Task: estimate the r2SCAN+rVV10 result for antipolar orthorhombic Hf0.5Zr0.5O2 (Pbca) with 1.56% C substitution on the anion sublattice and 1.56% compensating vacancies on the O sublattice (unstressed, disorder represented by a single Hf16Zr16CO62 quasirandom cell) (remark: not checked against measurements).
Answer: total energy relative to the ferroelectric orthorhombic phase (Pca21) -11.7 meV per formula unit

Task: estimate the PBEsol ΔSCF on r2SCAN geometries result for a Zr atom (bonded to 3 N at 2.21 to 2.26 Å and 1 O at 2.35 Å; 0.2 Å from the defect's centre; in the electrode's outer plane that the polarization points towards) at a Ti vacancy (in the electrode's outer plane that the polarization points towards) in a stack of orthorhombic-phase Hf0.5Zr0.5O2 with TiN(111) top and bottom electrodes (remark: atoms' shifts narrowly missed their lab check; one small model of the interface; atoms move off their sites; the stack's own moments are left out; the oxide's binding energies are probably too high).
Answer: ΔEB(Zr 3d) relative to ZrF4 vapor (solid referred to the Fermi level, vapor to the vacuum level) -11.36 eV

Q: What does r2SCAN on HSE06 geometries give for a Be–Fe defect pair (Be_i–Fe_Ga) in GaN (charge +2, spin 5/2, about Cs symmetry, nucleus: Ga with 4 N at 1.94 to 1.96 Å, 3.19 Å from the atom with the most spin, mean of 2 alike) (remark: the isotropic part lacks core polarization; in a test radical the isotropic part was over 25% off the all-electron value)?
A: The ⁶⁹Ga isotropic hyperfine coupling is 7.36 MHz and the axial hyperfine coupling constant b of ⁶⁹Ga (with A∥ = a + 2b) is 1.19 MHz.

Task: estimate the LDA on r2SCAN+rVV10 geometries result for a shorted capacitor of wurtzite Al0.67Sc0.33N (0001) between Mo(110) electrodes (8 cation planes thick, ordered alloy with zigzag chains of the rarer cation, bcc Mo strained to fit the film, abrupt single-domain model, with 1/3 N removed for each outermost cation at its top interface, polarized away from the top interface) (remark: not checked against measurements).
Answer: top-interface CBO shift from the stoichiometric-interface value -0.21 eV

Task: estimate the optB86b-vdW on r2SCAN geometries result for a Ta-on-W substitution (TaW) in W2C in P-31m (remark: not checked against measurements).
Answer: solution energy of Ta relative to bulk Ta and bulk W -1.04 eV

Task: estimate the result of a mean-field microkinetic model on r2SCAN+rVV10//rev-vdW-DF2 (worse than guessing on published processes) for plasma-free ALD of copper onto Cu(111) with sequential [Cu(iPr-amd)]2 and then HCOOH exposures (doses: 10 Pa for 2 s then 100 Pa for 10 s, with 5 s purges, iPr-amd: N,N'-diisopropylacetamidinate) (remark: this model missed its lab check; the precursor already loosens a ligand as it lands; the model has no sink for the precursor's carbon, so any that stays limits growth; no sign that the precursor is stable; near this end, growth that counts as self-limited may still rise with the dose).
Answer: top of the ALD temperature window over a 50 to 400 °C sweep 75 °C

Q: What does DFT-PBEsol give for S at the Ir/TaN coincidence phase boundary, (111) plane of Ir against the N-terminated (0001) plane of WC-type TaN (solute coverage 1 atom per 1.02 nm², 16:13 coincidence cell, 13.9° rotation, TaN strained 2.7% and 2.7%) (remark: the same calculation in r2SCAN missed its lab check; an idealized interface, with no sites tried inside the TaN; the fracture surfaces are metastable)?
A: The Rice-Wang strengthening energy per solute atom (positive = strengthening, negative = embrittling), solute remaining on the TaN surface is -1.10 eV.

Task: estimate the PBEsol on rescaled r2SCAN geometries result for Ar trapped at a vacancy of Ru in RuSi in Pm-3m (Ar next to 8 Si and 6 Ru) (remark: not checked against measurements; the small cell strains the interstitial, raising its energy).
Answer: binding energy Eb between the vacancy and the Ar interstitial (zero-point vibrations omitted, positive if binding is favourable) 5.37 eV and Eb(Ar–vacancy) for interstitial Ar (positive = bound, incl. r²SCAN ZPE) 5.39 eV

Q: What does r2SCAN+rVV10 give for an MFM capacitor at V = 0 (film: Pca21 HfO2 (001), both electrodes: Mo (110)) (8 cation planes thick, bcc Mo strained to fit the film, abrupt single-domain model, polarization counted from cubic fluorite, polarized from bottom to top, with one O moved from the film's outermost layer into the electrode at the bottom interface, one per 79 Å², neutral cell) (remark: not checked against measurements)?
A: The excess Bader electron count due to the defect, summed over the bottom electrode's own atoms is -0.23, the number of electrons donated by the defect to the top electrode's own atoms (Bader analysis) is -0.04, the Bader charge of the displaced O is -1.14 e and the depth of the moved O inside the electrode, from its first metal plane is 0.72 Å.

Q: What does LAK on r2SCAN geometries give for an O atom (bonded to 1 In, 1 Ga and 1 Zn; 3.21 Å from the defect) at an O vacancy holding two H (charge +2; as one H on metal and a hydroxyl; the missing O was bonded to 1 In, 1 Ga and 2 Zn; nearest metals Zn at 1.9 Å, Zn at 2.0 Å, Ga at 2.2 Å, In at 2.4 Å and Ga at 3.5 Å) in a-In–Ga–Zn–O with cation ratio In:Ga:Zn = 1:4:1 (remark: such values missed their lab check; a learned potential made the glass; the structure isn't a minimum in HSE06)?
A: The ¹⁷O quadrupolar coupling constant C_Q is 4.22 MHz.

Q: What does RPBE ΔSCF on r2SCAN+rVV10 geometries give for a surface W atom (bonded to 10 W, and to N of the adsorbate; 0.2 Å above the adsorbate-free surface's top heavy atom; one of 3 alike) beside intact adsorbed SiH(NMe2)3 on uncovered (110) face of tungsten (adsorbed at a surface density of 0.88 × 10¹⁴ per cm²) (remark: its lab check passed, but had no case like this; at best metastable, as a reacted form is lower)?
A: The W 4f7/2 BE (vs. EF, one-point calibration to experiment) is 31.36 eV and the W 4f7/2 core-level shift with respect to the substrate line is -0.03 eV.

Q: What does transition-state theory on r2SCAN+rVV10 give for the reaction Nb-O + HBr → Nb-Br + H-O of one molecule with one Nb-O bond in amorphous Nb2O5 (at one 1.94 Å bond picked as typical, with the attacked Nb bonded to 7 O, and the leaving O to 2 Nb at an angle of 166° to the bond) (remark: not checked against measurements; a learned potential made the glass; the attacked bond doesn't fully break; no tunnelling or back reaction)?
A: The lg A at 25 °C (prefactor A in s⁻¹, incl. ZPVE contribution) is 13.2, the lg A at 400 °C (prefactor A in s⁻¹, incl. ZPVE contribution) is 13.1 and the lg A at 900 °C (prefactor A in s⁻¹, incl. ZPVE contribution) is 13.1.

Task: estimate the DFT-HSE06 result for missing O atom with 2 F atoms added, near the boundary of amorphous Al2O3 on amorphous InGaZnO4 (z = 2.5 Å into amorphous InGaZnO4, with z = 0 at interface 2) (remark: one site in one model; a nearby site is lower; a lower state of another sort isn't counted; a lower structure may be missing; not checked against measurements).
Answer: dissociation energy into 2 separate interstitial F atoms 6.3 Å into amorphous InGaZnO4 (positive if bound), Fermi level at the valence band maximum of amorphous InGaZnO4 2.42 eV and binding energy, positive = bound, referenced to 2 separate F interstitial atoms 6.3 Å into the amorphous InGaZnO4, at EF = E_mid(a-InGaZnO4) 2.42 eV

Q: What does r2SCAN+rVV10//rev-vdW-DF2 give for the reaction AlHF2* → AlF2* + H* on Al/Ru-terminated RuAl(110) (remark: this method puts whole depositions too far uphill; the slab's lower magnetic state isn't used)?
A: The surface reaction energy ΔE, each adsorbate in its own cell is 0.16 eV.

Q: What does DFT-HSE06 give for Ir3Li in Imm2 (remark: not checked against measurements)?
A: The SF, summed over both spins is 38.6 Å⁻², the average Fermi velocity is 7.62 ×10⁵ m/s and the DOS at EF is 0.481 states/(eV atom).

Q: What does r2SCAN ΔSCF give for a Hf atom (bonded to 7 O at 2.02 to 2.55 Å and 1 Cl at 2.63 Å; bonded to the added Cl; 3.1 Å into the amorphous HfO2 from the electrode's outer plane) at Cl on O's site (1.9 Å into the amorphous HfO2 from the electrode's outer plane) in a stack of amorphous HfO2 between Ti3AlC(001) electrodes (remark: atoms' shifts narrowly missed their lab check; one small model of the interface; the stack's own moments are left out; a final state screened by an electron from the metal, up to 1 eV under the poorly screened one; the oxide's binding energies are probably too high)?
A: The ΔEB(Hf 4f) relative to HfF4 vapor (solid referred to the Fermi level, vapor to the vacuum level) is -7.97 eV.

Task: estimate the DFT-HSE06 result for Mg on Ti's site next to interstitial H in anatase TiO2 in I41/amd (charge 0, spin 1/2, about Cs symmetry, nucleus: Ti with 6 O at 1.84 to 2.06 Å, 2.06 Å from the atom with the most spin, the lower in isotropic coupling's size of 2 such) (remark: this charge is never the stable one).
Answer: ⁴⁷Ti hyperfine matrix eigenvalue with the smallest absolute value 2.98 MHz, ⁴⁷Ti principal hyperfine coupling constant (intermediate in magnitude) 3.48 MHz, largest-magnitude principal value of the ⁴⁷Ti hyperfine tensor 3.60 MHz and core contribution to A_iso(⁴⁷Ti) -1.16 MHz

Task: estimate the LC-ωPBE-D3(BJ)/SMD//B3LYP-D4 with no outer waters result for the aqueous conversion of [AsO2(HPO4)(OH)]²⁻ (tetrahedral, singlet, ligand bound by 1 phosphoryl O, protonated at phosphoryl O) to [AsO(HPO4)(OH)3]²⁻ (trigonal bipyramidal, singlet, ligand bound by 1 phosphoryl O, protonated at phosphoryl O) (balanced by liquid water; ligand, in any protonation state: phosphate) (remark: not checked against measurements).
Answer: standard-state Gibbs free energy change (25 °C) 24.2 kJ/mol

Q: What does RPBE//r2SCAN+rVV10 give for the etch step (*N)2(*NH)SiCl + HCl(g) → (*N)(*NH)SiCl2 + *NH (HCl breaking the Si-N back bond (to *N)) on (0001) surface of β-Si3N4 terminated by NH2 (6.0 nm⁻²) and NH (6.0 nm⁻²) (periodic slab with a lateral area of 1.50 nm²) (remark: not checked against measurements)?
A: The ΔE (separated reactants → product) is 2.58 eV and the net energy change from non-interacting reactants to product at the preferred site among those tested is 1.14 eV.

Q: What does dielectric-dependent range-separated hybrid r2SCAN give for a 2% biaxially compression-strained free-standing 2H-WSe2 monolayer carrying a single Ni adatom?
A: The preferred charge state when the Fermi level lies at the middle of the band gap is 0.00 e, the upper end of the range of stable charges is 1 e and the minimum stable defect charge q_min is 0.00 e.

Q: What does PBEsol on r2SCAN geometries give for Re on Si's site in RhSi in Pnma (rich limits set by the pure elements or spontaneous vacancies, ignoring other compounds) (remark: not checked against measurements)?
A: The heat of solution of bulk rhenium at the Rh-rich limit is 2.71 eV and the heat of solution of bulk rhenium at the Si-rich limit is 4.48 eV.

Task: estimate the r2SCAN+rVV10 result for polar orthorhombic (Pca21) HfO2 with Sr on 3.12% of the cation sites, compensating vacancies on 1.56% of the O sites and uncompensated vacancies on 1.56% of the O sites (stress-free, one quasi-random Hf31SrO62 cell, uniform polarization reversal with oxygen crossing the cation planes, through Pbcm) (remark: not checked against measurements).
Answer: polarization switching barrier 159.5 meV per formula unit, E_reversed − E_initial (dopants fixed in place) 8.5 meV per formula unit and half the switched polarization along c 65.8 μC/cm²

Task: estimate the r2SCAN-D4/SMD//B3LYP-D4 result for the aqueous cleavage of the Si-O bond of SiF3-OZr(OH)3 (a cluster model of a silicate of Zr) by water (3 further explicit waters, in pure water, an alternative to the lowest path found, associative path) (remark: this method missed its lab check; the metal has fewer neighbors than in many solids, so may react far more easily than its film; the metal may hold too few waters; forms with a further bridge, which can be much lower, were left out).
Answer: overall free-energy barrier ΔG‡ (25 °C, largest climb from the reactants or any earlier minimum) 46.2 kJ/mol

Q: What does ωB97M-V/SMD//B3LYP-D4 give for hydrolytic Si–N scission mediated by aqueous H3PO4 in a Si(OH)3-NHSiF3 cluster representing silicon nitride (3 additional explicit water molecules, 1 M etchant, associative mechanism) (remark: this method missed its lab check; in ωB97M-V/SMD it lies below a neighboring minimum, so is no barrier from that side)?
A: The G(TS2) − G(separated reactants) for H transfer at 25 °C is 52.0 kJ/mol and the Gibbs free energy of TS3 (Si-N bond cleavage) relative to the separated reactants at 25 °C is 44.1 kJ/mol.